DFT results

| formula | symmetry | functional | spectral position of the reflectivity minimum [nm] | R at the reflectance dip [%] |
|---|---|---|---|---|
| Zn$_{2}$GaTe$_{4}$ (zinc gallium telluride) | I$\bar{4}$2m, No. 121 | r2SCAN+rVV10 | 410 | 26 |
| Nb-Mo-Ir compound Nb$_{3}$MoIr$_{4}$ | Pmmm, No. 47 | r²SCAN | 720 | 51 |
| Ti4Ni3Rh | R-3m | r²SCAN | 620 | 36 |
| Fe-Rh-Pd compound Fe$_{6}$RhPd | Cmmm, No. 65 | r²SCAN | 440 | 52 |
| SrY2Al9 | R-3m | r²SCAN | 520 | 62 |
| Ti6TaRh5 | Immm | r²SCAN | 420 | 47 |
| CaPd$_{2}$P$_{2}$ (calcium palladium phosphide) | I4/mmm, No. 139 | r²SCAN | 700 | 39 |
| Mn-Au-Sn compound MnAuSn | F$\bar{4}$3m, No. 216 | r²SCAN | 680 | 34 |
| Y$_{2}$Al$_{2}$Ge (yttrium aluminum germanide) | Cmcm, No. 63 | r²SCAN | 670 | 44 |
| Ba-Ga-Sn compound BaGaSn | P6$_{3}$/mmc, No. 194 | r²SCAN | 670 | 42 |
| Ca-In compound CaIn$_{3}$ | P6$_{3}$/mmc, No. 194 | r²SCAN | 390 | 65 |
| Ti$_{2}$RhGe$_{2}$ (titanium rhodium germanide) | P4/mbm, No. 127 | r²SCAN | 530 | 48 |
| Sc-Pd-Pt-Ag compound Sc$_{4}$Pd$_{2}$PtAg | R$\bar{3}$m, No. 166 | r²SCAN | 440 | 24 |
| Ti-Pd compound Ti$_{2}$Pd$_{5}$ | C2/c, No. 15 | r²SCAN | 520 | 53 |
| Y$_{5}$BiS$_{4}$ (yttrium bismuth sulfide) | C2/m, No. 12 | r²SCAN | 510 | 21 |
| Ba-La-In compound BaLaIn | P4/nmm, No. 129 | r²SCAN | 580 | 49 |